Calculated properties

Compound	Space group	Case	Method	Result
Hf5Mo2Co8Al5	I4/mmm	-	DFT (r2SCAN)	formation enthalpy -0.42 eV per atom
Re6MnB3	P6_3mc, no. 186	-	DFT-PBEsol	crystallographic density D_x 17.52 g/cm3; Fermi-level density of states 0.59 per eV per atom
Ti3V10O16	Pm-3n, no. 223	-	r²SCAN+U	crystallographic density D_x 5.10 g/cm3; signed distance to the hull of all other phases (positive above) 61 meV per atom
BiGaTiS5	P3, no. 143	-	r²SCAN+rVV10	formation enthalpy -0.92 eV per atom
Mn3Ni2Be20Al5	Imm2, no. 44	-	DFT (r2SCAN)	K_0 132 GPa
Sc2Pd3PtGa2	Pmc2_1, no. 26	(100) facet	DFT (r2SCAN)	surface energy 1.49 J/m^2
KLiO2	C2/m	-	DFT (r2SCAN)	atomic volume 12.8 Å³/atom
Ru3O5(OH)	Pmn21	-	DFT (r2SCAN)	K_0 219 GPa